First-principles data

the rhombohedral ordered SnS₀.₅Se₀.₅(11-20) surface (R-3m, No. 166) (film thickness 6.2 Å) was studied in MACE-MPA-0 (machine-learned potential), where its surface energy equals 0.42 J/m².
Within PBE, the monoclinic Sr₂InSbN₄(1 0 0) surface (C2/m, No. 12) (film thickness 17.4 Å) is found to have a theoretical band gap of 0.00 eV.
A neutral P vacancy (next to 1 Al, 1 Ga and 2 In) in In2AlGaP3As (Amm2) (32-atom cell) was studied in r2SCAN, where its mean outward shift of the defect site's first shell of neighbours equals -0.135 Å and its largest shift of a host atom equals 0.582 Å.
Within HSEsol, a neutral manganese vacancy in triclinic sodium manganese oxide (NaMnO₂) (P-1, No. 2) (32 atoms/cell) is found to have a theoretical widest gap near the Fermi level of 1.142 eV, a theoretical gap between filled and empty levels of 0.398 eV, a net spin moment of the cell of 5 μB and a largest spin moment on one atom of 3.715 μB.
monoclinic indium gallium sulfide (InGaS₃) (C2/m, No. 12) was studied in PBEsol, where its volume equals 21.6 Å³ per atom.
Within PBE, neutral interstitial hydrogen in trigonal ordered Si₀.₅Ge₀.₅ (P3m1, No. 156) (in the germanium-rich limit, using a cell of 32 atoms) (remark: doubtful: it includes the strain energy of another functional's geometry) is found to have a defect formation energy of 1.63 eV.
Within PBE, the orthorhombic Hf₂Ti₂CN(0 1 0) surface (Cmmm, No. 65) (film thickness 15.3 Å) is found to have a surface energy of 2.39 J/m².
Within PBE, monoclinic Be₂Cd₄ZnHgSe₈ (Cm, No. 8) is found to have a volume of 25.7 Å³ per atom.